PBE predicts that orthorhombic HfO₄V (Cmmm) has a formation energy of -2.9 eV per atom.
r2SCAN+D3(BJ) gives orthorhombic Bi₃GaIn₃Sb (Pmm2) (remark: doubtful: it includes the strain energy of another functional's geometry) a formation energy of 0.0 eV per atom.
PBE+D4 predicts that LiAlS2 (R3m) (remark: doubtful: it includes the strain energy of another functional's geometry) has a formation energy of -1.2 eV per atom.
MS2 gives LaScSb2O6 (R3m) (remark: doubtful: it includes the strain energy of another functional's geometry) a formation energy of -2.4 eV per atom.
r²SCAN gives monoclinic Co₆Ge₃Ni₂Si (Pm) a formation energy of -0.2 eV per atom.
LDA gives cubic FeMn₃ (Pm3̄m) a formation energy of -0.1 eV per atom.
LDA predicts that rhombohedral LiNaNb₂O₆ (R3) (remark: doubtful: it includes the strain energy of another functional's geometry) has a formation energy of -2.8 eV per atom.
r²SCAN gives rhombohedral AlGa₂InO₆ (R3) a formation energy of -2.3 eV per atom.
PBEsol gives Sn3GeSi4C8 (R3m) a formation energy of 0.3 eV per atom.
optB88-vdW gives orthorhombic MoSe₃TeW (Pmc2₁) a formation energy of -0.4 eV per atom.
AM05 gives monoclinic CoNiSi₂ (P2₁) (remark: doubtful: it includes the strain energy of another functional's geometry) a formation energy of -0.7 eV per atom.
PET-MAD-S 1.6 (machine-learned potential) predicts that orthorhombic ordered Ta₀.₂₅Nb₀.₇₅S₂ (Cmmm) has a formation energy of -1.1 eV per atom.